Within DD-PBE0 on HSE06 geometries, Ge on N's site in wurtzite AlN [P63mc] (charge +2, spin 3/2, about C3v symmetry, nucleus: N with 4 Al at 1.84 to 1.90 Å, 3.37 Å from the atom with the most spin, mean of 3 alike) is found to have an a_iso(¹⁴N) of 2.43 MHz, a nitrogen-14 anisotropic hyperfine parameter (A∥ − a)/2 of 0.91 MHz, an e²Qq/h (¹⁴N) of 0.21 MHz and a Voronoi spin population of the atom of 0.049 electrons.
An iron substitutional on gallium in gallium(III) nitride (GaN) (charge 0, spin 5/2, about C3v symmetry, nucleus: N with 3 Ga at 1.94 to 1.95 Å and 1 Fe at 1.96 Å, 1.96 Å from the atom with the most spin, mean of 3 alike) was studied in PBEsol on HSE06 geometries, where its a_iso(¹⁴N) equals 4.09 MHz, its nitrogen-14 anisotropic hyperfine parameter (A∥ − a)/2 equals 0.99 MHz, its e²Qq/h (¹⁴N) equals -0.74 MHz and its Voronoi spin population of the atom equals 0.200 electrons.
Within DD-PBE0 on HSE06 geometries, a boron substitutional on silicon neighboring a boron substitutional on silicon in beta-trisilicon tetranitride (charge -1, spin 1/2, about Cs symmetry, nucleus: N with 3 Si at 1.72 to 1.73 Å, 2.83 Å from the atom with the most spin, mean of 2 alike) is found to have an a_iso(¹⁴N) of 3.75 MHz, a nitrogen-14 anisotropic hyperfine parameter (A∥ − a)/2 of 3.08 MHz, an e²Qq/h (¹⁴N) of -1.86 MHz and a Voronoi spin population of the atom of 0.051 electrons.
Within DFT-HSE06, a carbon substitutional on nitrogen in h-boron nitride (at the measured lattice, charge 0, spin 1/2, about D3h symmetry, nucleus: N with 3 B at 1.45 Å, 3.61 Å from the atom with the most spin, mean of 6 alike) is found to have an a_iso(¹⁴N) of 0.46 MHz, a nitrogen-14 anisotropic hyperfine parameter (A∥ − a)/2 of 0.35 MHz, an e²Qq/h (¹⁴N) of -0.08 MHz, a Voronoi spin population of the atom of 0.005 electrons and a N_p↑ − N_p↓ in the atom's PAW sphere of 0.003 electrons.
An oxygen divacancy in sinoite (disilicon dinitride oxide) (charge -1, spin 1/2, about Cs symmetry, nucleus: N with 3 Si at 1.72 to 1.80 Å, 4.36 Å from the atom with the most spin, mean of 2 alike) was studied in DFT-HSE06, where its a_iso(¹⁴N) equals 17.5 MHz, its nitrogen-14 anisotropic hyperfine parameter (A∥ − a)/2 equals 0.88 MHz, its e²Qq/h (¹⁴N) equals -2.25 MHz, its nuclear quadrupole coupling asymmetry η equals 0.24, its Voronoi spin population of the atom equals 0.025 electrons and its local s-channel spin population (PAW-sphere projection) equals 0.005 electrons.
A nitrogen interstitial defect in monoclinic hafnium dioxide [P2_1/c] (charge +2, spin 1/2, about C1 symmetry, nucleus: N with 2 O at 1.35 to 1.36 Å and 4 Hf at 2.40 to 2.93 Å, part of the defect and with the most spin) was studied in DFT-HSE06, where its a_iso(¹⁴N) equals 45.1 MHz, its nitrogen-14 anisotropic hyperfine parameter (A∥ − a)/2 equals 42.8 MHz, its e²Qq/h (¹⁴N) equals 5.16 MHz, its nuclear quadrupole coupling asymmetry η equals 0.39, its Voronoi spin population of the atom equals 0.678 electrons and its local s-channel spin population (PAW-sphere projection) equals 0.024 electrons.
Within PBEsol on HSE06 geometries, a silicon-site vacancy neighboring a nitrogen substitutional on carbon in 3C-carborundum [F-43m] (3C polytype, charge 0, spin 3/2, about C3v symmetry, nucleus: N with 3 Si at 1.78 Å, part of the defect, 3.45 Å from the atom with the most spin) (remark: a state with opposed spins is lower; not HSE06's ground state) is found to have an a_iso(¹⁴N) of 3.29 MHz, a nitrogen-14 anisotropic hyperfine parameter (A∥ − a)/2 of 1.50 MHz, an e²Qq/h (¹⁴N) of -1.76 MHz and a Voronoi spin population of the atom of 0.094 electrons.